Computed values

Calculations on BaCd2P2 (I4/mmm) with r²SCAN+rVV10 yield an E_form of -0.68 eV atom⁻¹.
With DFT-r2SCAN, we obtain for MnNi4In (F-43m) an E_form of -0.13 eV atom⁻¹.
With BEEF-vdW, we obtain for U2TaC3 (R-3m) a mean atomic volume of 13.5 Å³/atom.
Calculations on Cs3IO(IO3)2 (P1) (wavelength: 1064) with crystal optics for second-harmonic generation (r²SCAN+rVV10's bands, shifted to HSE06's gap) yield a walk-off angle along the optimal phase-matching direction at 1064 nm of 3.9 °, a double refraction for 1064 nm light of 0.172 and a min. phase-matched λ2ω of 398 nm.
With r²SCAN+rVV10, we obtain for Ag2Lu2MgTe5 (R3m) a mass per unit volume of 6.59 g/cm^3, an energy relative to the most stable decomposition products of 42 meV atom⁻¹ and a cohesive energy of the solid of 3.95 eV atom⁻¹.
With r²SCAN+U, we obtain for Rb2CrO3 (Cmcm) an E_form of -1.95 eV atom⁻¹.
Calculations on Mg2RhB2 (Cmmm) with DFT-r2SCAN yield an E_form of -0.24 eV atom⁻¹.
Calculations on Cs4Cu4Se5 (C2/m) with DFT-r2SCAN yield an E_form of -0.76 eV atom⁻¹.
With DFT-HSE06, we obtain for LiSbO3 (C2/m) an E_form of -1.71 eV atom⁻¹.
Calculations on Cs3Zr2Cl9 (R-3m) with r²SCAN+rVV10 yield a mass per unit volume of 3.59 g/cm^3, an energy relative to the most stable decomposition products of 33 meV atom⁻¹ and a cohesive energy of the solid of 4.15 eV atom⁻¹.
With DFT-PBE, we obtain for HoAu4 (P2_1/m) (remark: 4f moments left out) a net spin moment of 0.00 μ_B/atom.
With DFT-r2SCAN, we obtain for CrRh (P4/mmm) an elastic shear modulus of 99 GPa and a Young's modulus of elasticity of 251 GPa.
Calculations on V14Se3S25 (P3) with r²SCAN+rVV10 yield a mean atomic volume of 18.6 Å³/atom.
Calculations on clinopyroxene NaMnGe2O6 with r²SCAN+U+rVV10 yield a mass per unit volume of 4.64 g/cm^3 and an energy relative to the most stable decomposition products of -5 meV atom⁻¹.
Calculations on Ti4Si2O11 (P-1) with DFT-r2SCAN yield a mean atomic volume of 10.7 Å³/atom.
With DFT-r2SCAN, we obtain for β-CoO2H (treated as non-magnetic) a B0 of 236 GPa.